Simulation summary

1. clean α-Al2O3(1-102) surface, etch step HF(g) → F (on 1 Al) + H (on 1 O) (HF splitting its H-F bond, starting over Al and O), periodic slab with a lateral area of 1.22 nm²: r²SCAN+rVV10 (remark: not checked against measurements) reaction energy from separated reactants to product -2.26 eV
2. amorphous Ta2O5 film surface with an areal OH density of 4.7/nm², reaction O-[C5H13O2Si]* + MoO2Cl2 → O-MoO2Cl* + [C5H13O2Si]Cl at a full inhibitor layer of trimethoxy(propyl)silane (bound by Si(nPr)(OMe)3 + H* → SiC5H13O2* + CH4O; 1.6 per nm²), less one molecule per cell,, lateral cell area: 1.27 nm²: HSE06-D3(BJ)//r²SCAN+rVV10 (remark: not checked against measurements; an unconfirmed saddle; one patch of a glass that a learned potential made; the slab has a lower form) transition-state level, with the zero of energy at the separated reactants 0.76 eV, ΔE‡ (from the adsorbed state) 2.07 eV